film of Bi2TeO6 (010) on AlGa3N4 (010) [wurtzite (11-20)] by r2SCAN+rVV10 with HSE06 band edges → E_v(Bi2TeO6) - E_v(AlGa3N4) -0.444 eV, E_c(Bi2TeO6) - E_c(AlGa3N4) -1.21 eV
KLaS2 (0001)/YOF (0001) interface by r2SCAN+rVV10 → work of interfacial separation 0.167 J/m^2, minimum interfacial distance 2.74 Å, interface dipole barrier -0.400 eV
PdAs2 (100)/body-centered cubic W (110) interface by r2SCAN+rVV10 → work of interfacial separation 3.29 J/m^2, minimum interfacial distance 2.46 Å, junction contact potential 0.206 eV
Ta/BP (110) interface by DFT (r2SCAN) → interface energy 0.556 J/m^2